Simulation summary

Within r2SCAN on r2SCAN+rVV10 geometries, a surface O atom (bonded to Si, and to Hf of the adsorbate; 0.7 Å below the adsorbate-free surface's top heavy atom) beside reacted Hf(OEt)4 (split into C6H15HfO3 (on O) and C2H5O (on Si)) on amorphous SiO2 surface at a coverage of 4.1 OH per nm² (at a coverage of 0.34/nm²) (remark: one small patch, and a learned potential made the glass; the surface is metastable, as it has a lower form; other products may be lower) is found to have a Bader atomic charge q(O) in the electronic ground state of -1.50 e and a Bader charge of O with the core hole (hole charge included) of -0.85 e.
An Ar interstitial defect in Mo [Im-3m] (ground-state configuration, Ar adjacent to 4 Mo) was studied in r2SCAN, where its Bader charge on Ar equals -0.52 e and its Bader atomic volume of argon equals 12.0 Å³.
Within r2SCAN on r2SCAN+rVV10 geometries, a free-standing (112) film of 7 cation layers cut from tetragonal (P42/nmc) ZrO2 (indexed on a 3.6 × 3.6 × 5.2 Å cell, bare) (remark: not checked against measurements) is found to have a surface formation energy (mean of both faces) of 1.7 J/m2, an excess energy over the monoclinic bulk crystal (space group P21/c) of 624.2 meV per cation, an energy of the uncleaved crystal above the bulk monoclinic phase (space group P21/c) of 79.8 meV per cation and a magnitude of the vacuum-level offset between the two faces of 0.00 eV.
Within r2SCAN+rVV10, a surface O atom (bonded to H and 2 Al, and to Si of the adsorbate; donating 2 H bonds to O; 0.1 Å above the adsorbate-free surface's top heavy atom) beside intact adsorbed SiH2 on hydroxylated α-Al2O3(0001), with 15.3 bridging OH per nm² (coverage 0.73 per nm²) is found to have a bond length d(O-H) of 0.99 angstrom, a smallest bonded O–Al distance of 1.90 angstrom, a length of the longest oxygen–aluminum bond of 2.15 angstrom, an O–Si bond length to the adsorbate of 1.87 angstrom and a minimum hydrogen–acceptor distance in hydrogen bonds donated to oxygen of 1.91 angstrom.
Within r2SCAN, an In atom (bonded to 5 O; 2.85 Å from the defect) at an O vacancy holding one H (charge -1; as H on metal; the missing O was bonded to 3 In and 1 Ga; nearest metals Ga at 2.0 Å, In at 2.3 Å, In at 2.3 Å, In at 2.8 Å and Zn at 3.5 Å) in amorphous mixed oxide of indium, gallium and zinc in the atomic proportions 3:2:1 (remark: not checked against measurements; a learned potential made the glass; it may ionize in a larger cell; metals trap two of the electrons, and in HSE06 such forms are almost never as stable as charge +1; includes a lasting rearrangement of the glass; without the cell's charged background, about 0.2 eV higher per unit of positive charge; with the core hole its sign may differ) is found to have an In 1s BE shift (initial state only) vs. mean In BE of the defect-free film of -0.02 eV and an initial-state ΔBE(In 1s) vs. the same atom without the defect of -0.22 eV.
H⁺ fragment ion production via e⁻ + Si2H5Cl → SiH2ClSiH2 + H⁺ + 2e⁻ in the gas phase (parent molecule: chlorodisilane) was studied in PBE0-D3(BJ)//ωB97X-D3(BJ) (remark: not checked against measurements), where its thermochemical onset at 0 K equals 17.20 eV.
the reaction Al(acac)Cl* → Al(acac)* + Cl* on Al-terminated RuAl(100) (acac: acetylacetonate) was studied in harmonic transition-state theory on RPBE//rev-vdW-DF2 (remark: the saddle has no imaginary mode on a rigid slab), where its log10 of the rate constant of the forward reaction in s⁻¹ at 200 °C equals 3.9, its log10 of the rate constant of the forward reaction in s⁻¹ at 300 °C equals 5.5, its log10 of the rate constant of the forward reaction in s⁻¹ at 400 °C equals 6.6 and its common logarithm of the rate constant of the back reaction in s⁻¹ per site, at 300 °C and unit coverages equals 9.2.
Within HSE06 on r2SCAN geometries, a Ga atom (bonded to 4 O; 3.46 Å from the defect) at interstitial H (charge -1; as H on metal; nearest metals In at 1.8 Å, In at 2.1 Å, Zn at 2.6 Å, Ga at 3.1 Å and In at 3.2 Å) in amorphous In-Ga-Zn oxide (In:Ga:Zn = 3:1:2) (remark: such values missed their lab check; a learned potential made the glass; usually not the lowest form at this charge) is found to have a nuclear quadrupole coupling constant C_Q of ⁷¹Ga of 8.1 MHz.
HNEtMe adsorbed on Si(100)-(2×1), with one Cl on each dimer atom (coverage 0.85 × 10¹⁴ cm⁻², molecular state) was studied in ωB97M-V//r2SCAN+rVV10 (remark: not checked against measurements), where its adsorption energy (negative if bound) equals -0.32 eV.
Within RPBE on rescaled r2SCAN geometries, a free-standing 1.83 nm thick (110) film of Al [Fm-3m] (13 atomic layers) (remark: this method missed its lab check on elements' work functions) is found to have a WF of 4.02 eV.
Within transition-state theory on r2SCAN+rVV10, one Ar atom in HfO2 in non-crystalline form (one amorphous cell, at its Hf4O4 ring bottleneck, nearest atom 1.78 Å from the center in the gas-free matrix, minimum penetrant–matrix distance Ar–O 2.40 Å) (remark: not checked against measurements; a learned potential made the glass; bonds of the glass change; a lower path may be missing; uncertain by an order of magnitude or more; a real film may be far more permeable) is found to have a common logarithm of that cell's permeation coefficient in mol/(m s Pa) for a dilute gas at 25 °C of -102.5, a common logarithm of that cell's permeation coefficient in mol/(m s Pa) for a dilute gas at 200 °C of -70.0 and a common logarithm of that cell's permeation coefficient in mol/(m s Pa) for a dilute gas at 400 °C of -53.5.
A vacancy of Ga next to a vacancy of O in InGaZnO4 [P2/m] (Ga and Zn ordered in rows, charge 0, spin 1/2, on the O site with 2 Ga and 2 Zn at a mean 1.99 Å, about C1 symmetry, nucleus: Zn with 4 O at 1.91 to 2.00 Å, 2.34 Å from the atom with the most spin) was studied in HSE06 (remark: the isotropic part lacks core polarization), where its a_iso(⁶⁷Zn) equals -24.0 MHz and its axial component (A∥ − A_iso)/2 of the ⁶⁷Zn hyperfine tensor equals 2.89 MHz.
Ga single atom on defective free-standing 1H-WSe2 monolayer with a seven-atom vacancy (1 W + its 6 Se neighbours) was studied in r2SCAN+rVV10 (remark: not checked against measurements; the empty opening is metastable; the atom falls into the opening, which then holds it; leaving the opening costs more), where its penetration barrier through the sheet from the landing site equals 0.00 eV.
Within r2SCAN, a Zn atom (bonded to 4 O; 2.32 Å from the defect) at interstitial H (charge +1; as a hydroxyl; nearest metals Zn at 2.3 Å, Zn at 2.5 Å, In at 2.7 Å, Zn at 2.7 Å and In at 2.9 Å) in non-crystalline In-Zn oxide of metal composition In:Zn = 1:1 (remark: not checked against measurements; a learned potential made the glass; includes a lasting rearrangement of the glass; without the cell's charged background, about 0.2 eV higher per unit of positive charge; with the core hole its sign may differ) is found to have a Zn 1s BE shift (initial state only) vs. mean Zn BE of the defect-free film of 0.17 eV and an initial-state ΔBE(Zn 1s) vs. the same atom without the defect of -0.09 eV.
H2O adsorbed on a full inhibitor layer of butylphosphonic acid (bound by BuPO3H2 + OH* → PC4H10O3* + H2O; 3.4 per nm²) on amorphous TiO2 with 4.1 OH per nm² (1.46 nm² cell) was studied in optB88-vdW//r2SCAN+rVV10 (remark: r2SCAN+rVV10 missed its lab check on layers' densities and losses; one patch of a glass that a learned potential made), where its non-dissociative adsorption energy (negative if bound) equals -0.70 eV.
Within PBEsol, TiO2 in its rutile form ((111) film strained 50% of the way to the lattice of RhO2, space group Imma, the ideal rutile cell's axes a ≤ b) (remark: not checked against measurements) is found to have a unit-cell edge length a of 4.565 angstrom, a b lattice parameter of 4.565 angstrom, a lattice constant c of 2.954 angstrom, a V/Z of 30.77 Å³ and a maximum angular distortion of the unit cell from 90° of 0.9 °.